Calculated properties

With r2SCAN+rVV10, we obtain for Cs2SrH4 in #139 a shortest Sr–H bond length of 2.39 Å and a shortest Cs–H bond length of 3.04 Å.
Calculations on CuIn2GeO6 in #1 with r2SCAN+U yield a 4s orbital population per Ge atom (occupied states) of 0.6, a centroid of the occupied Ge 4s PDOS (E_VBM = 0) of -7.57 eV, a 4p orbital population per Ge atom (occupied states) of 0.9, a centroid of the occupied Ge 4p PDOS (E_VBM = 0) of -4.47 eV, a 2p orbital population per O atom (occupied states) of 5.0 and a centroid of the occupied O 2p PDOS (E_VBM = 0) of -2.58 eV.
With r2SCAN, we obtain for IrB in P4/nmm a B–B nearest-neighbor distance of 2.02 Å and a shortest Ir–B bond length of 2.13 Å.
With r2SCAN, we obtain for Na4Rh3IrSe8 in #166 a mean Bader charge on sodium atoms of 0.85 e, a mean Bader charge on rhodium atoms of 0.37 e, a mean Bader charge on iridium atoms of 0.29 e and a mean Bader charge on selenium atoms of -0.60 e.
Calculations on La5SbTe5 in #12 with r2SCAN+rVV10 yield a shear modulus of 24.9 GPa, an E-modulus of 63.4 GPa, a Poisson coefficient of 0.27, a calculated density of 5.98 g cm⁻³, a bulk modulus of 46.6 GPa and a universal elastic anisotropy index of 2.4.
Calculations on MnPd5Au6 in Cmmm with r2SCAN yield a net magnetic moment μ of 0.41 μ_B/atom.
With r2SCAN, we obtain for LaRh2Sn2 in #129 an avg. Bader vol. (La) of 22.6 Å³, an avg. Bader vol. (Rh) of 22.4 Å³ and an avg. Bader vol. (Sn) of 20.9 Å³.
Calculations on tin ditelluride in #139 with r2SCAN+rVV10 yield a Fermi-level density of states of 0.63 per eV per atom.
Calculations on K3Tl2S4 in #15 with r2SCAN+rVV10 yield a Fermi-level density of states of 0.48 per eV per atom.
Calculations on Zn2Fe2OTe3 in #115 with r2SCAN yield a DOS effective mass m_d* of the conduction band of 1.7 m₀, a CB effective density of states at 300 K of 5.6e+19 per cm³, a spacing of the two lowest conduction bands in the spin channel of the CBM of 0.11 eV, a hole eff. mass of 1.2 m₀, a valence band DOS mass of 3.4 m₀ and an effective density of states in the valence band at 300 K of 1.6e+20 per cm³.
Calculations on YSnF7 in P21 with r2SCAN shifted to the HSE06 gap yield a refractive index at 589 nm for light polarized at 16° to a of 1.45, a n (E ∥ b, λ = 589 nm) of 1.45 and a RI at 589 nm (29° from the c axis) of 1.46.
Calculations on HfTa5Mo4 in P4/mmm with r2SCAN (remark: metallic, and in good metals electrons carry most of the heat) yield a ratio of bulk to shear moduli (K/G) of 3.25, a v_l of 4.56 km/s, a transverse elastic wave velocity v_t of 2.13 km/s, an average sound speed v_avg of 2.40 km/s, a θ_D of 276 K and a κ_min of 0.73 W/(m·K).